Calculated properties

[DFT (PBEsol)] SnLiMg in F-43m, No. 216, (110)-oriented surface, slab thickness = 4.5 Å: work function = 3.4 eV